Simulation summary

r²SCAN+rVV10 gives the reaction Si-H + H2 → Si-H + H2 of one molecule with one Si-H bond in amorphous SiCN:H dielectric whose H atomic fraction is 21% (represented by Si<sub>46</sub>N<sub>32</sub>C<sub>26</sub>H<sub>28</sub>) (at one 1.49 Å bond picked as typical, with the attacked Si bonded to 1 H, 2 N and 1 C, and the leaving H to 1 Si, with the molecule beside it, before it reacts) (remark: the glass is a bond-switching model) a distance from the attacked Si to the leaving H of 1.49 Å, a distance from the attacked Si to the molecule's attacking H of 4.44 Å, a distance from the molecule's attacking H to the transferred H of 0.75 Å and a distance from the leaving H to the transferred H of 2.98 Å.